{"formula": "trigonal Be₂CaP₂", "sg": "P3̄m1", "xc": "r2SCAN", "V/N [Å³ per atom]": 16.1}
{"formula": "Ca4Cu3AgTe4F4", "sg": "I-42m", "xc": "r2SCAN", "V/N [Å³ per atom]": 19.4}
{"formula": "VCrIrSi", "sg": "F-43m", "xc": "PBEsol", "V/N [Å³ per atom]": 12.4}
{"formula": "tetragonal NiTiMg", "sg": "P4/nmm", "xc": "EAM (force field)", "V/N [Å³ per atom]": 17.5}